DFT results

crystal & system & theory & remark & result \\
\hline
fully passivated Si(100)-2×1 with one NH₂ on each dimer atom along one side of the row and one H on each along the other & band of the scissor of NH2 bonded to Si (4 modes per cell), cell area 1.2 nm² & DFT (PBEsol) & not checked against measurements & infrared intensity (per cell, field normal to the surface) 37 km/mol \\
Q³ α-cristobalite SiO₂(101) surface (4.9 SiOH nm⁻²) & band of the rock of CH3 bonded to C (mixed with the rock of CH3 bonded to N; the highest in wavenumber of 3 such; 4 modes per cell) at the reacting site after the step O-H* + Hf(NEtMe)4 → O-Hf(NEtMe)3* + HNEtMe, cell area 1.6 nm² & rev-vdW-DF2 & not checked against measurements; the product may have lower forms & infrared intensity (per cell, field normal to the surface) 17 km/mol \\
β-Si₃N₄(0001) with NH₂ and NH coverages of 6.0 and 6.0 nm⁻² & band of the Si-N stretch of NH2 bonded to Si (mixed with the antisymmetric Si-N stretch of NH bonded to two Si; 3 modes per cell) at the reacting site after the step N-H* + N-Hf(NH2)3* → (N)2Hf(NH2)2* + NH3 (earlier: HfCl4 binds at N-H and loses Cl as HCl, then NH3 replaces the grafted group's Cl with NH2, releasing HCl (three times)), cell area 1.5 nm² & DFT (PBEsol) & not checked against measurements; the product may have lower forms; less sure, as it couples to atoms that were held; rough, from few k-points & infrared intensity (per cell, summed over both in-plane directions) 660 km/mol \\
hydroxylated monoclinic HfO2(-111), with 2.3 terminal OH and 2.3 bridging OH per nm² & band of the antisymmetric Mo-O stretch of O bonded to Hf and Mo (mixed with the bend of OH bonded to two Hf; the lower in wavenumber of 2 such; one mode per cell) at the reacting site after the step O-H* + O-MoO2Cl* → (O)2MoO2* + HCl (earlier: MoO2Cl2 binds at O-H and loses Cl as HCl), 1.3 nm² cell & rev-vdW-DF2 & not checked against measurements; other bonds also changed, which the equation doesn't show; the product may have lower forms & infrared intensity (per cell, field normal to the surface) 3.5 km/mol \\